compound & case & theory & remark & IR intensity per cell from the dynamic dipole normal to the surface [km/mol] \\
\hline
α-cristobalite SiO2(101) surface with 4.9 single silanol groups per nm² & band of the symmetric C-H stretch of CH3 bonded to C (mixed with the antisymmetric C-H stretch of CH3 bonded to N; one mode per cell) at the reacting site before the step O-Hf(NEtMe)(OH)2* + H2O → O-Hf(OH)3* + HNEtMe (earlier: Hf(NEtMe)4 binds at O-H and loses NEtMe as HNEtMe, then H2O replaces the grafted group's NEtMe with OH, releasing HNEtMe (twice)), 1.6 nm² supercell & r²SCAN+rVV10 & not checked against measurements & 5.4 \\
fully passivated Si(100)-2×1 with one NH2 on each dimer atom along one side of the row and one H on each along the other & band of the umbrella of CH3 bonded to N (3 modes per cell) at the reacting site after the step N-H* + Hf(NEtMe)4 → N-Hf(NEtMe)3* + HNEtMe, 1.2 nm² supercell & r²SCAN+rVV10 & not checked against measurements; the product may have lower forms & 1.0 \\